| Compound | Space group | System | Theory | Result |
|---|---|---|---|---|
| Al₂Hg₂Y | I4/mmm | on the lattice of YAu2Al2 | PBEsol+SOC | mean density of states in a window of roughly ±0.2 eV centred on EF 0.259 states/eV per atom |
| CoRh₂Y₂ | Immm | at 15 GPa | AM05 | mean density of states in a window of roughly ±0.2 eV centred on EF 0.982 states/eV per atom; spin polarisation in the vicinity of the Fermi level -46.45 %; max. atomic spin moment ms 0.869 Bohr magnetons |
| UBC | Cmcm | +2.4% biaxial strain in the (001) plane, other dimensions held | PBEsol+SOC | mean density of states in a window of roughly ±0.2 eV centred on EF 1.577 states/eV per atom; E_strain 23.57 meV per atom; avg. in-plane stress (+ = tension) 12.39 GPa |
| Co₂Ge₂Hf | I4/mmm | - | HSE06 hybrid DFT | mean density of states in a window of roughly ±0.2 eV centred on EF 0.290 states/eV per atom |